* Rb2LiAsO4 [P21], Ba substituting for Rb (7-fold site), 1 in 8: DFT (r2SCAN) ΔE_sub -0.25 eV
* Hf2MnCo3 [R-3m], Ir substituting for Co, 1 in 12: DFT (PBEsol) ΔE_sub -0.77 eV
* PdSnSe4 [C2/m, monoclinic], substitutional As impurity at the Se site (next to 2 Pd and 1 Sn), substitution level 1/24: SCAN+rVV10 ΔE_sub 0.80 eV
* La3SnO3 [C2/m, monoclinic], substitutional Ga impurity at the Sn site, substitution level 1/4: GAM (remark: doubtful: it includes the strain energy of another functional's geometry) ΔE_sub 0.45 eV
* palladium ditelluride [Pa-3, cubic], substitutional Cl impurity at the Te site, substitution level 1/16: DFT (PBEsol) (remark: doubtful: it includes the strain energy of another functional's geometry) ΔE_sub 0.24 eV
* Zr2Fe2In [P4/mbm, tetragonal], substitutional Ti impurity at the Zr site, substitution level 1/12: r2SCAN+rVV10 (remark: doubtful) ΔE_sub 0.32 eV
* Ir5Sn7 [I4mm, tetragonal], substitutional Sb impurity at the Sn site (site 2 of 3), substitution level 1/21: DFT (PBEsol) ΔE_sub 0.08 eV
* Zr3GeO8 [I-42m, tetragonal], substitutional Co impurity at the Ge site, substitution level 1/4: DFT (PBEsol) (remark: doubtful: two programs disagree under PBEsol) ΔE_sub 4.25 eV
* zinc orthovanadate [Cmce, orthorhombic], substitutional Fe impurity at the vanadium site, substitution level 1/4: hybrid DFT (HSE06) (remark: doubtful) ΔE_sub 6.75 eV
* NaAgIn2Te4 [I-42m, tetragonal], substitutional Cd impurity at the In site, substitution level 1/8: SOGGA11 (remark: doubtful: it includes the strain energy of another functional's geometry) ΔE_sub 0.63 eV
* K2SrBe2F8 [R-3m], Al substituting for Be, 1 in 8: hybrid DFT (HSE06) (remark: doubtful: it includes the strain energy of another functional's geometry) ΔE_sub 3.60 eV
* Mg2Pd3Sn3 [P63/mcm, hexagonal], substitutional Cd impurity at the Mg site, substitution level 1/8: DFT (r2SCAN) ΔE_sub 0.58 eV
* wolframite-type indium vanadate, substitutional Er impurity at the In site, substitution level 1/4: DFT (PBEsol) ΔE_sub -4.81 eV
* 6R-tantalum(IV) sulfide, substitutional Ge impurity at the S site (site 3 of 4), substitution level 1/16: vdW-DF-C09 (remark: doubtful: it includes the strain energy of another functional's geometry) ΔE_sub 3.41 eV
* RbAuTe [P63/mmc, hexagonal], substitutional Ba impurity at the Rb site, substitution level 1/8: rSCAN (remark: doubtful: it includes the strain energy of another functional's geometry) ΔE_sub -0.83 eV
* C54 TiSi2 [Fddd], Ru substituting for Si, 1 in 24: DFT (r2SCAN) ΔE_sub 1.14 eV
* β-strontium orthosilicate, substitutional Ga impurity at the Si site, substitution level 1/4: MACE-MPA-0 (machine-learned potential) ΔE_sub 5.11 eV
* Mg2ZrTiN4 [P2/m, monoclinic], substitutional Ta impurity at the Zr site, substitution level 1/4: r2SCAN+SOC (remark: doubtful: it includes the strain energy of another functional's geometry) ΔE_sub 0.69 eV
* cubic perovskite RbUO3, substitutional Cs impurity at the Rb site, substitution level 1/8: DFT (PBEsol) ΔE_sub 0.27 eV
* Ta3B2 [P4/mbm, tetragonal], substitutional Ir impurity at the Ta site (6-fold site), substitution level 1/18: rMS-RPBEl (remark: doubtful: it includes the strain energy of another functional's geometry) ΔE_sub 1.72 eV
* NbW3S5Te3 [P3m1, trigonal], substitutional Sb impurity at the Te site (site 1 of 3), substitution level 1/12: PET-MAD-S 1.6 (machine-learned potential) (remark: doubtful: it includes the strain energy of another functional's geometry) ΔE_sub 0.65 eV
* CdSnZnO3 [P21/m, monoclinic], substitutional Ga impurity at the Zn site, substitution level 1/4: MACE-MPA-0+D3(BJ) (machine-learned potential) ΔE_sub -0.90 eV
* Ag4Zn5 [I4/mmm, tetragonal], substitutional Au impurity at the Zn site (next to 4 Ag and 8 Zn), substitution level 1/15: r2SCAN+rVV10 ΔE_sub -0.20 eV
* Hf3Sn2S7Se3 [P3m1, trigonal], substitutional As impurity at the Se site (site 3 of 3), substitution level 1/9: r2SCAN+D3(BJ) ΔE_sub 1.73 eV